| Crystal | System | Functional | Length of the developing silicon–fluorine bond [Å] | BO_Mayer(Si–F) of the forming bond |
|---|---|---|---|---|
| the transition state of the gas-phase ligand exchange RuOF4 + SiH2Cl2 → RuH(O)F3 + SiHCl2F | singlet path | ωB97X-D3(BJ) | 2.04 | 0.36 |